formula & case & functional & remark & result \\
\hline
interstitial hydrogen in amorphous indium gallium zinc oxide (In:Ga:Zn = 1:2:1) & 171-atom sample no. 6 & HSE06 (relaxed in HSE06) & a learned potential made the glass; the activation energy is too high, to judge by measurements & long-range migration barrier from the deepest site (charge +1) 1.31 eV \\
interstitial hydrogen in amorphous indium gallium zinc oxide (In:Ga:Zn = 1:4:1) & 174-atom sample no. 3 & r2SCAN & a learned potential made the glass; the activation energy is too high, to judge by measurements & long-range migration barrier from the deepest site (charge +1) 1.35 eV \\
missing oxygen atom in amorphous In-Ga-Zn oxide with In, Ga and Zn in the atomic ratio 10:1:1 & mean over samples & HSE06 & a learned potential made the glass; not checked against measurements & long-range migration barrier from the deepest site (charge +2) 1.29 eV \\
interstitial hydrogen in amorphous indium gallium zinc oxide (In:Ga:Zn = 5:1:6) & 162-atom sample no. 3 & HISS & a learned potential made the glass; the activation energy is too high, to judge by measurements; the highest saddle's energy is only estimated & long-range migration barrier from the deepest site (charge +1) 1.18 eV \\
interstitial hydrogen in amorphous indium gallium zinc oxide (In:Ga:Zn = 2:3:1) & 174-atom sample no. 2 & HISS & a learned potential made the glass; the activation energy is too high, to judge by measurements & long-range migration barrier from the deepest site (charge +1) 1.45 eV \\
V_O in a-In-Zn-O (In:Zn = 5:1) & 174-atom sample no. 3 & DD-PBE0 & a learned potential made the glass; not checked against measurements; corrected for the glass's own relaxation & long-range migration barrier from the deepest site (charge +2) 1.41 eV \\
an O vacancy in amorphous Ga-Zn oxide (Ga:Zn = 1:2) & 156-atom sample no. 6 & HISS & a learned potential made the glass; not checked against measurements & long-range migration barrier from the deepest site (charge +2) 1.18 eV \\
interstitial hydrogen in amorphous indium gallium zinc oxide (In:Ga:Zn = 1:1:4) & 156-atom sample no. 4 & HSE06 & a learned potential made the glass; the activation energy is too high, to judge by measurements & long-range migration barrier from the deepest site (charge +1) 1.16 eV \\
V_O in a-Ga-Zn-O (Ga:Zn = 1:1) & mean over samples & HSE06 (relaxed in HSE06) & a learned potential made the glass; not checked against measurements & long-range migration barrier from the deepest site (charge +2) 1.84 eV \\
hydrogen interstitial (H_i) in amorphous Ga₂O₃ & 180-atom sample no. 1 & HSE06 & a learned potential made the glass; the activation energy is too high, to judge by measurements & long-range migration barrier from the deepest site (charge +1) 1.48 eV \\
an O vacancy in amorphous In-Ga oxide (In:Ga = 1:2) & 180-atom sample no. 8 & HISS & a learned potential made the glass; not checked against measurements; corrected for the glass's own relaxation; a lower path may be missing & long-range migration barrier from the deepest site (charge +2) 2.15 eV \\
interstitial hydrogen in amorphous indium gallium zinc oxide (In:Ga:Zn = 3:1:2) & 168-atom sample no. 7 & HSE06 & a learned potential made the glass; the activation energy is too high, to judge by measurements & long-range migration barrier from the deepest site (charge +1) 1.45 eV \\